(010) Co6Ga5Ge surface (No. 65), 6.0 Å film
functional: PBEsol
E_vac − E_F: 5.0 eV

Ba4Mg5Y, (110) film, about 12 Å thick (on the ordered crystal's own axes)
functional: vdW-DF2
density of states within about 0.2 eV of the Fermi energy: 1.133 states/eV per atom